With PBEsol, we obtain for SrCaZr2O6 (Fm-3m) a formation energy from the elements of -3.25 eV atom⁻¹.

Calculations on ordered Al0.5In0.5N (Pmma, no. 51) with LDA yield a theoretical energy gap of 0.66 eV. Measurements on Al0.5In0.5N (alloy, wurtzite, P63mc) find an optical gap of 2.56 eV (film, sputtered on sapphire, degenerate n-type 10^20-10^21 cm-3, Burstein-Moss shifted).

With SevenNet-0 (machine-learned potential), we obtain for B2 CuPd (Pm-3m, no. 221) (+1% equibiaxial strain in (001)) a strain energy of 0.069 meV/atom and a mean in-plane stress σ_∥ (positive = tensile) of 0.087 GPa.

Calculations on Hf2 O6 Pb1 Sn1 (Amm2, no. 38) (+1% equibiaxial strain in (010)) with r²SCAN yield a reciprocal of the direction-averaged inverse hole effective mass of 0.632 m₀, a strain energy of 1.962 meV/atom and a mean in-plane stress σ_∥ (positive = tensile) of 2.414 GPa.